Compound	Symmetry	System	Functional	Electronic density of states near the Fermi level (within about 0.4 eV) [states/eV per atom]
NiTaSi	R-3m, no. 166	substitutional Al on the Si site, 1 in 8	r2SCAN-L	0.564
Ag3Cd2BiO6	C2/m	-	DFT (r2SCAN)	0.191
AuPt2Ba6	P-31m, no. 162	neutral Au-on-Pt antisite, 27-atom cell	DFT (r2SCAN)	0.709
HfCo2Si2	I4/mmm, no. 139	-	HISS	0.259